Computed values

In the lab, Pt on SrBi2Ta2O9 shows a Schottky barrier for electrons of 0.9 eV (film). r2SCAN+rVV10 with HSE06 band edges gives the fcc Pt(100)/orthorhombic SrBi2Ta2O9(100) interface (remark: this method failed a lab check: a barrier's change between two metals on one substrate) an n-type barrier height of 1.55 eV and a p-type barrier height of 2.19 eV.
r2SCAN+rVV10 with HSE06 band edges predicts that the TaN(10-10) [P-6m2]/orthorhombic OsP2(101) interface, coincidence cell 2 (remark: this method failed a lab check: a barrier's change between two metals on one substrate) has an n-type barrier height of 0.162 eV and a p-type barrier height of 1.21 eV.
r2SCAN+rVV10 with HSE06 band edges gives the cubic V3Si(100)/rhombohedral BaSnF6(01-12) interface (remark: this method failed a lab check: a barrier's change between two metals on one substrate) an n-type barrier height of 0.811 eV and a p-type barrier height of 6.94 eV.
r2SCAN+rVV10 with HSE06 band edges gives the cubic HfC(100)/cubic C(100) interface (remark: this method failed a lab check: a barrier's change between two metals on one substrate) an n-type barrier height of 4.16 eV and a p-type barrier height of 1.14 eV.
r2SCAN+rVV10 with HSE06 band edges predicts that the tetragonal Hf2Si(001)/cubic GeTe(100) interface (remark: this method failed a lab check: a barrier's change between two metals on one substrate) has an n-type barrier height of 0.321 eV and a p-type barrier height of -0.0397 eV.
When K on Si is measured, the Schottky barrier for electrons is 0.73 eV ((111) face, 80 K, n-type Si, polycrystalline metal, UHV cleaved, C-V). r2SCAN with HSE06 band edges predicts that K on Si(001) has an n-type barrier height of 0.608 eV and a p-type barrier height of 0.511 eV.
r2SCAN+rVV10 with HSE06 band edges predicts that the hexagonal Ti(0001)/trigonal Nd2O2S(0001) interface, coincidence cell 2 (remark: this method failed a lab check: a barrier's change between two metals on one substrate; 4f levels left out) has an n-type barrier height of 0.675 eV and a p-type barrier height of 3.22 eV.
r2SCAN+rVV10 with HSE06 band edges gives the cubic LaSe(100)/tetragonal CaHI(001) interface (remark: this method failed a lab check: a barrier's change between two metals on one substrate) an n-type barrier height of 0.130 eV and a p-type barrier height of 3.78 eV.
r2SCAN+rVV10 with HSE06 band edges gives Fm-3m Au(111) on R-3c NaNO3(10-14), fit 2 (remark: this method failed a lab check: a barrier's change between two metals on one substrate) an n-type barrier height of 1.89 eV and a p-type barrier height of 3.24 eV.
r2SCAN+rVV10 with HSE06 band edges gives the hexagonal Zr(0001)/cubic Li3Sb(111) interface (remark: this method failed a lab check: a barrier's change between two metals on one substrate) an n-type barrier height of 0.292 eV and a p-type barrier height of 0.737 eV.
r2SCAN+rVV10 with HSE06 band edges predicts that a Cu3Au(111)/YOF(0001) stack has an n-type barrier height of 3.75 eV.
r2SCAN+rVV10 with HSE06 band edges gives R-3m Y2C(0001) on P63/mmc MoSe2(0001) (remark: this method failed a lab check: a barrier's change between two metals on one substrate) an n-type barrier height of 0.551 eV and a p-type barrier height of 0.850 eV.
r2SCAN+rVV10 with HSE06 band edges gives monolayer HfSe2 on Td-WTe2 (remark: this method failed a lab check: a barrier's change between two contacts, against spectra) an n-type barrier height of 0.224 eV and a p-type barrier height of 0.913 eV.
r2SCAN+rVV10 with HSE06 band edges gives the fcc Cu(110)/monoclinic Nb2O5(100) interface (remark: this method failed a lab check: a barrier's change between two metals on one substrate) an n-type barrier height of 0.205 eV and a p-type barrier height of 3.90 eV.
r2SCAN+rVV10 with HSE06 band edges gives the orthorhombic Cu2GeTe3(121)/hexagonal MoS2(0001) interface (remark: this method failed a lab check: a barrier's change between two metals on one substrate) an n-type barrier height of 0.808 eV and a p-type barrier height of 0.639 eV.
r2SCAN+rVV10 with HSE06 band edges gives the cubic ZrMo2(110)/cubic GeTe(110) interface (remark: this method failed a lab check: a barrier's change between two metals on one substrate) an n-type barrier height of 0.245 eV and a p-type barrier height of 0.0362 eV.